{"formula": "c-boron nitride", "case": "C_N–Mg_B pair, charge 0, atom: B with 1 C at 1.55 Å and 3 N at 1.56 to 1.60 Å, 1.5 Å from the defect", "xc": "DFT-r2SCAN", "ground-state Bader charge of B [e]": 2.11, "B Bader charge variation ΔQ with respect to the perfect lattice [e]": -0.08}